First-principles data

1. Hf3ZrSe8 (space group R-3m): PBE0-1/3 (remark: doubtful: it includes the strain energy of another functional's geometry) energy of mixing from ZrSe2 and HfSe2 in the R-3m structure 0.467 meV/atom